ωB97X-D3(BJ) predicts that the gas-phase protolysis ScCl3 + PH3 → Sc(PH2)Cl2 + HCl has a new Sc–P bond length in the first product of 2.50 angstrom, a Sc-P Mayer BO (bond formed, product 1) of 1.06, a Hirshfeld stockholder charge on the first product's scandium atom of 0.65 e, a H-Cl distance (new bond, second product) of 1.28 angstrom and a MBO of the newly formed H–Cl bond in product 2 of 0.99.